AM05 gives YCuSe₂ (112̄0) [P3m1, trigonal] (8.1 Å film) an electron affinity of 3.02 eV.
r²SCAN predicts that AuInSn (110) [F4̄3m, cubic] (9.3 Å film) has a computed energy band gap of 0.00 eV.
GGA-PBEsol predicts that wolframite indium orthotantalate (001) (7.8 Å film) has an electron affinity of 3.98 eV.
HSE12 gives Au at the Al position (Au_Al) (12-fold site) in epsilon-Fe₅Al₈ (1 in 16) (remark: doubtful) a total spin moment per cell of 21.61 μB.
PET-OMat-S (machine-learned potential) predicts that Nb₃MoRu₂ [Cmmm, orthorhombic] has an incompressibility of 223 GPa.
r²SCAN predicts that CaY₈ (110) [I4/mmm, tetragonal] (7.5 Å film) has a specific surface energy of 1.08 J/m^2.
GGA-PBEsol predicts that Cu₁₁Al (101̄0) [P6̄2m, hexagonal] (3.8 Å film) has a specific surface energy of 1.91 J/m^2.
r²SCAN gives the (10-11) surface of RuCo6 [R-3] (4.1 Å film) a computed energy band gap of 0.00 eV.